DFT (r2SCAN) run on monoclinic Dy2Ir2Sn (No. 15), (11-3) slab finished: surface energy = 1.33 J/m²
hybrid DFT (HSE06) run on orthorhombic NaTeTl (No. 62) finished: calculated least direct gap = 1.10 eV, calculated band gap with spin-orbit coupling = 0.92 eV
G₀W₀@r2SCAN run on wurtzite-derived beryllium silicon nitride finished: calculated band gap by G0W0 = 7.40 eV
DFT (r2SCAN) run on triclinic NZnZr6 (No. 2) finished: formation energy = -0.52 eV per atom
DFT (r2SCAN) run on orthorhombic Sb4Sc5Se (No. 71), (105) slab finished: surface energy = 0.53 J/m²
r2SCAN, against HSE06's band edges run on Sc2TiO5 (Cmc21), Bi on Ti's site finished: defect's donor level, below the conduction-band bottom = 2.46 eV, defect's acceptor level, above the valence-band top = 2.52 eV, defect's deepest level, from the nearer band edge = 2.46 eV
RPBE run on tetragonal Co2FeMn (No. 123), (100) slab finished: adsorption energy of H by RPBE = -0.64 eV, adsorption energy of N by RPBE = -0.90 eV, adsorption energy of H less that of N by RPBE = 0.26 eV
band alignment in G0W0 (on r2SCAN's bands) run on orthorhombic BaS4Sm2 (No. 62), (001) slab finished: limiting margin for splitting neutral water by G0W0 at the most stable face = 0.25 eV
DFT (r2SCAN) run on C14 Laves phase Re2Y, spin-paired calculation finished: shear modulus = 53.2 GPa, Young's modulus = 147 GPa
DFT (r2SCAN) run on orthorhombic AlFeTb (No. 38) (remark: 4f moments left out) finished: largest atomic moment = 2.76 μB, magnetisation = 0.00 T, size of the spin polarisation at Fermi level = 0.00 %, lead of parallel spins over the best other order = -63 meV per magnetic atom [experimental value: AlFeTb (MgZn2 type, P63/mmc): saturation moment per atom = 2.15 μB]
DFT (r2SCAN) run on tetragonal ordered Mg0.2Zn0.8S (No. 82) finished: density = 3.67 g/cm³, energy above competing phases = 13 meV/atom, cohesive energy = 3.34 eV/atom
DFT (r2SCAN) run on hexagonal SnTi2 (No. 189) finished: bulk modulus = 110 GPa
DFT (r2SCAN) run on YCu2 (Imma) finished: density = 6.77 g/cm³, energy above competing phases = -17 meV/atom, cohesive energy = 4.22 eV/atom, states at Fermi level = 0.60 per eV per atom
DFT (r2SCAN) run on rhombohedral Al5La2Zn12 (No. 166), (01-11) slab finished: surface energy = 0.97 J/m²
r2SCAN+U run on rhombohedral O13Ti8 (No. 148) finished: formation energy = -3.17 eV per atom
DFT (r2SCAN) run on monoclinic Hf5MoN6 (No. 12), Zn as a dilute alloying solute finished: heat of solution of Zn = 0.16 eV, heat of solution of Zn at saturation = 0.23 eV, change of volume by one atom of Zn = -2.1 Å³